cobalt zinc cadmium silicide (Co$_{8}$ZnCdSi$_{6}$) (No. 146); TM (remark: doubtful: it includes the strain energy of another functional's geometry); E$_{form}$ -0.44 eV per atom
hafnium tantalum boride (HfTaB$_{4}$) (No. 191); hybrid DFT (HSE06) (remark: doubtful: it includes the strain energy of another functional's geometry); E$_{form}$ -0.92 eV per atom
S1 Se2 Te1 Zn4 (Pm, no. 6); DFT (PBEsol); E$_{form}$ -0.60 eV per atom
CuHfNS (No. 166); DFT (r2SCAN); E$_{form}$ -1.28 eV per atom
AgGaSTe (No. 9); DFT (PBEsol); E$_{form}$ -0.35 eV per atom
intermetallic NbV$_{4}$Mn$_{5}$ (No. 123); DFT (r2SCAN); E$_{form}$ -0.09 eV per atom
rhombohedral LaNiO$_{3}$; hybrid DFT (HSE06) (remark: doubtful: it includes the strain energy of another functional's geometry); E$_{form}$ -2.41 eV per atom
Hf$_{3}$ZrC$_{2}$N$_{2}$ (No. 12); r2SCAN+SOC (remark: doubtful: it includes the strain energy of another functional's geometry); E$_{form}$ -1.57 eV per atom
HfTiCu3 (P4/nmm); r2SCAN+SOC (remark: doubtful: it includes the strain energy of another functional's geometry); E$_{form}$ -0.13 eV per atom
Pb$_{8}$Se$_{3}$S$_{3}$ (No. 12); hybrid DFT (HSE06); E$_{form}$ -0.35 eV per atom
Sr2Sn2Bi (Cmmm); hybrid DFT (HSE06) (remark: doubtful: it includes the strain energy of another functional's geometry); E$_{form}$ -0.64 eV per atom
SiGeS$_{4}$ (No. 88); MS2 (remark: doubtful: it includes the strain energy of another functional's geometry); E$_{form}$ -0.51 eV per atom
Na3ScF6 (P21/c); r2SCAN+D3(BJ); E$_{form}$ -3.55 eV per atom
iron bismuth tin oxide (FeBi$_{2}$SnO$_{6}$) (No. 14); hybrid DFT (HSE06); E$_{form}$ -1.33 eV per atom
yttrium indium iodide (YInI$_{6}$) (No. 5), atomically thin sheet, 1 layer; rVV10; E$_{form}$ -1.22 eV per atom
Sc2Co3Ga (P63/mmc); PET-OMat-S (machine-learned potential); E$_{form}$ -0.44 eV per atom
potassium lanthanum zirconium oxide (KLaZr$_{2}$O$_{6}$) (No. 12); DFT (r2SCAN); E$_{form}$ -3.39 eV per atom
K3NaAu2As2 (Pm); DFT (PBEsol); E$_{form}$ -0.46 eV per atom
magnesium manganese chloride (MgMn$_{2}$Cl$_{6}$) (No. 12); rVV10 (remark: not the ground state); E$_{form}$ -1.52 eV per atom
Rh7Ni2 (P-31m); r2SCAN+rVV10; E$_{form}$ 0.05 eV per atom
francium silver gold chloride (Fr$_{2}$AgAuCl$_{6}$) (No. 139); PET-MAD-S 1.6 (machine-learned potential); E$_{form}$ -1.37 eV per atom
Nb2W5C7 (P-6m2); DFT (PBEsol); E$_{form}$ -0.24 eV per atom
Sr2Nb2O7 (C2/m); r2SCAN+D3(BJ); E$_{form}$ -3.13 eV per atom
intermetallic MnFe$_{3}$Ni$_{2}$ (No. 12); MACE-MPA-0 (machine-learned potential); E$_{form}$ 0.01 eV per atom